## rhombohedral CInSc$_{2}$ [R-3m], Zn atom occupying an In lattice site, 1 in every 7 substituted
r2SCAN results
substitution energy: 0.95 eV

## tetragonal Co$_{2}$ZnZr [P4/mmm], Hg atom occupying a Zn lattice site, 1 in every 8 substituted
BEEF-vdW results
remark: doubtful: it includes the strain energy of another functional's geometry
substitution energy: 1.28 eV

## trigonal Mg$_{3}$Nb$_{6}$O$_{11}$ [P-3m1], Y atom occupying a Mg lattice site (6-fold site), 1 in every 6 substituted
N12 results
remark: doubtful: it includes the strain energy of another functional's geometry
substitution energy: -0.28 eV

## tetragonal FeMnNi$_{3}$Pt$_{3}$ [P-4m2], Li atom occupying a Mn lattice site, 1 in every 4 substituted
PBEsol results
substitution energy: -0.24 eV

## Heusler MnCo2Si [Fm-3m], As substituting for Mn, 1 in 8
HSE06 results
remark: doubtful: it includes the strain energy of another functional's geometry
substitution energy: 0.58 eV

## monoclinic BRu$_{2}$Si$_{2}$Y$_{2}$ [C2/m], Cl atom occupying a B lattice site, 1 in every 4 substituted
PBEsol results
substitution energy: 0.75 eV

## zinc-blende gallium nitride [F-43m], Cl atom occupying a N lattice site, 1 in every 16 substituted
r²SCAN+D4 results
remark: doubtful
substitution energy: 4.94 eV

## trigonal AgIn$_{2}$Sc$_{3}$ [P-3m1], Au atom occupying an Ag lattice site, 1 in every 6 substituted
PET-OMAD-S (machine-learned potential) results
substitution energy: -0.93 eV

## tetragonal CdHgS$_{4}$Zn$_{2}$ [P-42m], Al atom occupying a Zn lattice site, 1 in every 8 substituted
PBEsol results
substitution energy: 0.09 eV

## Fe2Si3 [P-3m1], Ru substituting for Fe, 1 in 18
PET-OMat-S (machine-learned potential) results
substitution energy: 0.30 eV

## monoclinic Al$_{5}$AsGa$_{3}$N$_{7}$ [Cm], Sn atom occupying a Ga lattice site (site 1 of 3), 1 in every 6 substituted
optB88-vdW results
remark: doubtful: it includes the strain energy of another functional's geometry
substitution energy: 2.54 eV

## beta-vanadium pentoxide, Gd atom occupying a vanadium lattice site (9-fold site), 1 in every 8 substituted
HSE06+D3(BJ) results
remark: doubtful: it includes the strain energy of another functional's geometry
substitution energy: -0.71 eV

## monoclinic Ga$_{4}$PdSc [P2$_{1}$/m], Ge atom occupying a Ga lattice site (5-fold site), 1 in every 16 substituted
rMS-RPBEl results
remark: doubtful: it includes the strain energy of another functional's geometry
substitution energy: 0.42 eV

## orthorhombic Au$_{2}$BaS$_{4}$Sn [I222], Cl atom occupying a S lattice site, 1 in every 16 substituted
HSE06 results
remark: doubtful: it includes the strain energy of another functional's geometry
substitution energy: 0.40 eV

## beta-molybdenum digermanide [I4/mmm], Re atom occupying a Ge lattice site, 1 in every 18 substituted
MACE-MPA-0 (machine-learned potential) results
substitution energy: 1.71 eV

## tetragonal PdPt$_{3}$S$_{4}$ [P4$_{2}$/m], I atom occupying a S lattice site, 1 in every 16 substituted
PBEsol results
substitution energy: 1.98 eV

## rhombohedral Ba$_{2}$Mg$_{17}$ [R-3m], Ca atom occupying a Ba lattice site, 1 in every 4 substituted
AM05 results
remark: doubtful: it includes the strain energy of another functional's geometry
substitution energy: 0.65 eV

## Pb3CdSSe3 [P1], Ga substituting for Cd, 1 in 4
r²SCAN+rVV10 results
remark: doubtful: it includes the strain energy of another functional's geometry
substitution energy: 1.11 eV

## trigonal As$_{2}$CrHf [P-3m1], Zr atom occupying a Hf lattice site, 1 in every 8 substituted
PET-OMat-S (machine-learned potential) results
substitution energy: -0.30 eV

## trigonal Mo$_{3}$S$_{2}$Te$_{6}$Ti [P3m1], Se atom occupying a Te lattice site (site 1 of 6), 1 in every 24 substituted
rVV10 results
substitution energy: -0.91 eV

## delafossite CuLaO$_{2}$, Lu atom occupying a La lattice site, 1 in every 8 substituted
HSE06 results
substitution energy: 0.12 eV

## Pd3S [Cmcm], Sb substituting for Pd (9-fold site), 1 in 24
BEEF-vdW results
remark: doubtful: it includes the strain energy of another functional's geometry
substitution energy: 0.45 eV

## scheelite-type strontium molybdate [I4$_{1}$/a], Mg atom occupying a Sr lattice site, 1 in every 4 substituted
HSE06 results
substitution energy: 2.49 eV

## triclinic O$_{10}$SrV$_{4}$ [P-1], Na atom occupying a vanadium lattice site (site 2 of 4), 1 in every 8 substituted
r²SCAN+D3(BJ)-ATM results
substitution energy: 6.02 eV